1. amorphous SiO2 with 4.1 OH per nm², reaction O-[C4H12NSi]* + Hf(MeCp)2Me2 → O-Hf(MeCp)2Me* + [C4H12NSi]Me (Hf(MeCp)2Me2 = dimethylbis(methylcyclopentadienyl)hafnium) at a full inhibitor layer of bis(dimethylamino)dimethylsilane (bound by SiMe2(NMe2)2 + H* → SiC4H12N* + C2H7N; 2.1 per nm²), less one molecule per cell,, 1.45 nm² cell: rev-vdW-DF2//r²SCAN+rVV10 (remark: not checked against measurements; a higher saddle may lie on the way; from a constrained structure, not a true saddle; one patch of a glass that a learned potential made; the reference layer relaxed to a lower form; the slab has a lower form; the true top may be higher) transition-state energy (relative to the separated reactants) 2.00 eV, activation barrier (from the adsorbed state) 2.80 eV
2. lone Ru adatom at a B step of Ru(0001) whose edge carries Cu in every third site, the step having a triangular microfacet: transition-state theory on r²SCAN+rVV10 with PBEsol's prefactor (remark: this method missed its lab check on barriers; the program warned about an electronic state; functionals disagree on its spin; the slab's magnetism may be an artefact; the added element's arrangement is assumed) rate per path of hopping along the step's foot (25 °C) 0.034 s⁻¹, rate per path of hopping along the step's foot (100 °C) 18 s⁻¹, rate per path of hopping along the step's foot (250 °C) 24000 s⁻¹, rate per path of hopping along the step's foot (400 °C) 1.3e+06 s⁻¹
3. hydroxyl-terminated monoclinic HfO2(-111) with 2.3 terminal and 2.3 bridged OH per nm², band of the skeletal bend at C bonded to C and three F (mixed with the skeletal bend at C bonded to C and two O; antisymmetric C-F stretch of CF bonded to C and two F; the 2nd highest in wavenumber of 4 such; one mode per cell) at the reacting site after the step OH* + CF3COOH → O2CCF3* + H2O, cell area 1.3 nm²: r²SCAN+rVV10 (remark: not checked against measurements; the product may have lower forms) infrared intensity (per cell, field normal to the surface) 0.5 km/mol
4. 4H-SiC(0001), with one H on each top Si atom, after adsorbing 4.1 HCl per nm², 0.98 nm² surface cell: r²SCAN+rVV10 (remark: a rebuilt layer, which a real surface needn't reach; from a provisional projection; on the hexagonally stacked one of this polytype's two terraces) mean ICOHP of the intact back bonds to C before the modification (surface Si bonded to 1 Cl of the added atoms) -7.02 eV, mean ICOHP of the intact back bonds to C after the modification (surface Si bonded to 1 Cl of the added atoms) -7.28 eV
5. aqueous [Zr(C2H6O7P2)(H2O)6]²⁺, square antiprismatic, singlet, ligand bound by 2 phosphoryl O, protonated at alcohol O and phosphoryl O ×2; ligand, in any protonation state: 1-hydroxyethane-1,1-diphosphonate: B3LYP-D4/C-PCM with 12 explicit outer waters mean bond length from Zr to the ligand's phosphoryl O 2.114 Å, mean bond length from Zr to water 2.271 Å, number of hydrogen bonds donated to the outer waters 10, number of hydrogen bonds accepted from the outer waters 4
6. LuOsB2 (Pnma), r2SCAN structure, axes b < a < c: HSE06 ballistic conductance per area (across the (001) plane) 0.182 ×10¹⁵ S/m², ballistic conductance per area (across the (100) plane) 0.201 ×10¹⁵ S/m², ballistic conductance per area (across the (010) plane) 0.177 ×10¹⁵ S/m², ballistic conductance per area (across the (110) plane) 0.192 ×10¹⁵ S/m², ballistic conductance per area (across the (101) plane) 0.182 ×10¹⁵ S/m², ballistic conductance per area (across the (011) plane) 0.179 ×10¹⁵ S/m²
7. bare Si(100) in the p(2×2) buckled-dimer reconstruction, O atom (bonded to C) of intact adsorbed COS, at a coverage of 0.85/nm²: r²SCAN ΔSCF on r²SCAN+rVV10 geometries (remark: not checked against measurements; partly dissociated, with a bond stretched by over 18%) initial-state part of the O 1s shift (relative to O bonded to C in gaseous COS) -1.47 eV
8. Ge(111) surface with each topmost Ge atom bonded to one H atom, etch step (*Ge)2GeF2 + HF(g) + NH3(g) → (*Ge)GeF3 + *GeH + NH3(g) (HF breaking the Ge-Ge back bond, with NH3 as the proton's relay; once the site has reacted with 1 HF), 1.25 nm² surface cell: HSE06-D3(BJ)//r²SCAN+rVV10 (remark: its k-points omit Γ, so the gap may be too wide) computed gap of the thin slab with its surface states (before the step) 1.89 eV, highest occupied level of the slab (before the step, relative to vacuum) -5.38 eV, lowest unoccupied level of the slab (before the step, relative to vacuum) -3.49 eV, computed gap of the thin slab with its surface states (after the step, with any gaseous product gone) 1.84 eV, highest occupied level of the slab (after the step, with any gaseous product gone, relative to vacuum) -5.65 eV, lowest unoccupied level of the slab (after the step, with any gaseous product gone, relative to vacuum) -3.81 eV
9. polar orthorhombic (Pca21) HfO2 with Tm on 12.5% of the cation sites and compensating vacancies on 3.12% of the O sites, stress-free, one quasi-random Hf28Tm4O62 cell: r²SCAN+rVV10 mean Bader charge of Tm 2.21 e, mean Bader charge of Hf 2.72 e, mean Bader charge of O -1.37 e
10. splitting of chemisorbed SiH2I into adsorbed SiHI and a hydrogen adatom on Si-terminated MoSi2(112) with the tetragonal structure: r²SCAN+rVV10//rev-vdW-DF2 (remark: the same calculation in rev-vdW-DF2 missed its lab check) activation barrier from the adsorbed reactant 0.66 eV
11. surface reaction MoO2Br2(ads) + Al(ads) → MoO2Br(ads) + AlBr(ads) on Mo(321): optB88-vdW//rev-vdW-DF2 (remark: the same calculation in rev-vdW-DF2 missed its lab check; the barrier may be too low, as DFT didn't follow the whole path) activation barrier from the separately adsorbed reactants 0.68 eV
12. amorphous Si3N4 with 4.3 NH2 and 4.3 NH per nm², reaction N-H* + PCl3 → N-PCl2* + HCl, 1.16 nm² cell: ωB97M-V//r²SCAN+rVV10 (remark: r2SCAN+rVV10 missed its lab check on barriers; its edge-sharing tetrahedra may be unusually reactive; one patch of a glass that a learned potential made; the slab has a lower form) transition-state energy (relative to the separated reactants) -0.31 eV
13. TiO2 (rutile phase, 8-f.u. supercell, 3 Ti replaced with Sn), single quasirandom supercell relaxed to zero stress, Imm2, referred to the ideal rutile cell with a ≤ b: r²SCAN+rVV10 (remark: not checked against measurements; functionals give different space groups) lattice constant a 4.656 Å, lattice constant b 4.656 Å, lattice constant c 3.045 Å, volume per formula unit 33.01 Å³, largest deviation of a cell angle from 90° 0.3 degrees
14. oxidative addition reaction Ru(CH2CHCHCH2)(CO)2 + SiH4 → RuH(CH2CHCHCH2)(SiH3)(CO)2 in the gas phase: r²SCAN-D4//ωB97X-D3(BJ) (remark: the same calculation in ωB97M-V missed its lab check on activation energies; a far lower saddle may exist) transition-state enthalpy at 298 K (relative to the separated reactants, singlet path, step 2 of 2) -79.5 kJ/mol
15. non-crystalline InGaZnO4, O atom (neighbours Zn at 1.97 Å (which has 4 O), Zn at 2.04 Å (3 O), Zn at 2.07 Å (4 O), In at 2.13 Å (5 O); 2.78 Å from the defect) at an O vacancy (charge 0; the missing O was bonded to 1 Ga and 2 Zn; nearest metals Zn at 1.6 Å, Ga at 1.7 Å, Zn at 1.8 Å, Zn at 2.7 Å and Zn at 3.3 Å), spectral broadening 1 eV, measured ZnO peak used as the energy calibration standard: r²SCAN with a full core hole (remark: such values missed their lab check; a learned potential made the glass) onset of the O K-edge absorption (where the cross-section reaches 0.25 Mb) 532.11 eV, centroid of the O K-edge absorption (over 528 to 548 eV) 538.37 eV, peak energy of the O K-edge absorption (1st of 5 peaks) 533.4 eV, peak energy of the O K-edge absorption (2nd of 5 peaks) 534.8 eV, peak energy of the O K-edge absorption (3rd of 5 peaks) 537.1 eV, peak energy of the O K-edge absorption (4th of 5 peaks) 543.9 eV
16. the gas-phase reaction Zr(OMe)3(OtBu) → Zr(OH)(OMe)3 + Me2C=CH2: transition-state theory on PBE0-D3(BJ) (remark: not checked against measurements) log10 of the high-pressure rate constant in s⁻¹ (200 °C) -14.0, log10 of the high-pressure rate constant in s⁻¹ (300 °C) -9.2, log10 of the high-pressure rate constant in s⁻¹ (400 °C) -5.8
17. gaseous CoCp(CO)(NH3): ωB97M-V//PBE0-D3(BJ) (remark: a ground state's spin is unsure) energy of the singlet relative to the triplet 9.4 kJ/mol
18. Ti(CH3)Cl3 on the Si-terminated C49-TiSi2(021) surface (a < c < b): rev-vdW-DF2 zero-point energy change on adsorption 0.02 eV, net Bader charge on the adsorbate -0.11 e, work function change on adsorption (one adsorbate per 1.36 nm²) -0.21 eV, highest harmonic wavenumber of the adsorbate 3027 cm-1
19. gas-phase dissociative ionization e⁻ + InEt(hmds) → In(hmds) + C2H5⁺ + 2 e⁻, hmds: bis(trimethylsilyl)amido: B2GP-PLYP-D3(BJ)//ωB97X-D3(BJ) (remark: not checked against measurements) thermochemical threshold energy at 0 K 8.51 eV
20. the aqueous oxidation of the Si-H bond of Si(SiH3)(CH3)(OH)-H (a cluster model of silicon with carbon) by H2O2, 3 further explicit waters, etchant at 1 mol/L, multistep oxidation: ωB97M-V/SMD//B3LYP-D4 (remark: this method missed its lab check) Gibbs energy barrier at 25 °C (largest rise from the reactants or any minimum reached first) 121.1 kJ/mol, log10 of the Eyring rate per bond in s⁻¹ (25 °C, 1 mol/L of etchant) -8.4, log10 of the second-order Eyring rate constant per bond in L mol⁻¹ s⁻¹ (25 °C, dilute limit) -8.4
21. clean platinum (111) surface, reaction [C2H4O]H* + MoO2Cl2 → [C2H4O]MoO2Cl* + HCl at a full inhibitor layer of ethanol (bound by EtOH → C2H5O* + ½ H2; 4.2 per nm²), less one molecule per cell,, supercell area 1.67 nm², p_gas = 10 Pa: transition-state theory on rev-vdW-DF2//r²SCAN+rVV10 (remark: not checked against measurements; a higher saddle may lie on the way; a lower path may exist; an unconfirmed saddle; with estimated vibrations) log10 of the net rate per site in s⁻¹, ignoring competing reactions (250 °C) -3.0, log10 of the net rate per site in s⁻¹, ignoring competing reactions (400 °C) -2.3, log10 of the net rate per site in s⁻¹, ignoring competing reactions (550 °C) -1.8
22. isolated neutral Li–Cl atom pair, collision: head-on, energy: CM frame, electronic state: lowest found: scalar-relativistic PBE0 (remark: not checked against measurements) distance of closest approach (at 1 eV) 1.348 Å, distance of closest approach (at 3 eV) 1.284 Å, distance of closest approach (at 10 eV) 1.132 Å, distance of closest approach (at 30 eV) 0.893 Å, distance of closest approach (at 100 eV) 0.594 Å, distance of closest approach (at 300 eV) 0.4033 Å
23. IrAl (Pm-3m), N trapped at a vacancy of Al, N next to 3 Al and 2 Ir: r²SCAN (remark: the real crystal is probably full of vacancies, unlike this ideal one) Bader charge of N -1.84 e, Bader volume of N 10.6 Å³
24. the aqueous cleavage of the Ge-Si bond of GeH-Si at a corner of a ten-atom cage cut from silicon and capped with H, as on a (111) face, with Si elsewhere (a cluster model of SiGe) by HF, 3 further explicit waters, etchant at 1 mol/L, direct path with no adduct: PBE0-D3(BJ)/SMD//B3LYP-D4 (remark: this method missed its lab check; ωB97M-V's barriers for Ge and SiGe are far above those from measured etch rates) Gibbs energy barrier at 25 °C (largest rise from the reactants or any minimum reached first) 186.2 kJ/mol, log10 of the Eyring rate per bond in s⁻¹ (25 °C, 1 mol/L of etchant) -19.8